When a (112̄0)-oriented CdMnO₃ surface (R3̄c) is calculated with r²SCAN+U, the surface energy is 1.12 J/m². When Ge₂Bi₅ (C2/m) is calculated with r²SCAN+rVV10, the volume is 30.7 Å³ per atom. When LuYCo₂C₂ (P4₂/mcm) is calculated with DFT (r2SCAN), the formation energy is -0.38 eV per atom. When MgW3N6 (R3m) is calculated with DFT (r2SCAN), the shear modulus is 229 GPa and the Young's modulus is 556 GPa. When the (0001) surface of BaCdPF (R-3m) is calculated with DFT (r2SCAN), the ionization energy is 2.90 eV. We ran hybrid DFT (HSE06) on LiNbO3-type FeInO₃ and found that its theoretical least direct gap is 3.77 eV and its theoretical band gap with spin-orbit coupling is 3.62 eV. When Rh₂OS₂ (P2/c) is calculated with r²SCAN+rVV10, the magnetic moment is 0.00 μB per atom. We ran r²SCAN+rVV10 on TaWTe₅ (C2/m) (spin polarization neglected) and found that its formation energy is -0.22 eV per atom. When Cu₂ZrO₃ (P2₁/c) is calculated with DFT (r2SCAN), the magnetic moment is 0.00 μB per atom. We ran r²SCAN+rVV10 on CoRhBi₂ (Pmm2) and found that its exfoliation energy is 38.0 meV/Å². When Y₈MnFe₄Sc₂GaO₂₄ (P2₁/c) is calculated with a test of r²SCAN's magnetic order (no splitting calculated) (remark: not an altermagnet), the mean altermagnetic splitting in HSE06 is 0.000 eV. We ran r²SCAN+rVV10 on CdAl2GeAs4 (I-42m) and found that its bulk modulus is 71 GPa.